First-principles data

| formula | case | method | remark | adsorption energy, with more negative values meaning stronger binding [eV] |
|---|---|---|---|---|
| Si2Cl6 adsorbed on Si-terminated C54-TiSi2(111) precovered with 3.3 (Cp) per nm² | periodic surface cell of 1.82 square nanometres | rev-vdW-DF2 | this method missed its lab check on clean surfaces | -0.56 |